Simulation summary

At the r2SCAN, from the optical spectrum level, Sr2CuZnSi2 (P-6m2) (wavelength: 633, thickness: 10) shows a plasma energy of the free electrons of 3.61 eV.

According to r2SCAN, from the optical spectrum, Y4SbTe3 (Pm-3m) has a plasma energy of the free electrons of 4.96 eV.

According to r2SCAN, from the optical spectrum, AuCu3-type LuPt3 has a plasma energy of the free electrons of 5.02 eV.

According to PBE, from the optical spectrum, TiNb2C (I4/mmm) (wavelength: 450, thickness: 10) has a plasma energy of the free electrons of 4.16 eV.

At the PBEsol, from the optical spectrum level, MgPtGa (F-43m) (wavelength: 633, thickness: 10) shows a plasma energy of the free electrons of 7.21 eV.

At the r2SCAN, from the optical spectrum level, Mo3Si2 (P4/mbm) shows a plasma energy of the free electrons of 4.54 eV.

According to r2SCAN, from the optical spectrum, GaAl2 (I4/mmm) has a plasma energy of the free electrons of 11.82 eV.

According to r2SCAN+rVV10, from the optical spectrum, WOClF (Immm) has a plasma energy of the free electrons of 3.86 eV.